{"compound": "Fe4O3F5", "space_group": "Cmcm, No. 63", "method": "r²SCAN+U", "volume [Å³ per atom]": 11.3}
{"compound": "KRhI4", "space_group": "P2/c", "method": "r²SCAN+rVV10", "density [g/cm³]": 4.78, "cohesive energy [eV/atom]": 2.76}
{"compound": "FeSbOF5", "space_group": "Imma", "method": "r²SCAN+U", "formation energy [eV per atom]": -2.35}
{"compound": "Hf-Ni-Pt compound Hf4NiPt", "space_group": "P4/nbm, No. 125", "method": "PBE", "shear modulus [GPa]": 24, "Young's modulus [GPa]": 69}